AuAg$_{5}$F$_{8}$ [I$\bar{4}$, no. 82]
functional: r²SCAN
strongest infrared line: 529 cm-1
strongest infrared line's intensity: 620 km/mol
total infrared intensity: 2090 km/mol
highest polar longitudinal frequency: 544 cm-1